With r2SCANh, we obtain for Mg3Zn12SnSe16 (Cm) (no spin) an enthalpy of formation of -0.94 eV atom⁻¹.